Within r2SCAN ΔSCF on r2SCAN+rVV10 geometries, a surface Zn atom (bonded to 3 O, and to N of the adsorbate; 0.1 Å above the adsorbate-free surface's top heavy atom; one of 2 alike) beside the adsorbed product of the step ZrCp(NMe2)3 → Zr(C5H5)(NMe2)2* + NMe2* on adsorbate-free wurtzite-type ZnO(10-10) (adsorption density 0.75 nm⁻²) (remark: its lab check passed, but had no case like this; its calibration, in a metal, may not carry over; the product may have lower forms) is found to have a Zn 2p3/2 core-level binding energy (CLBE, from the surface's pre-adsorption vacuum level, aligned to one measured peak) of 1025.92 eV.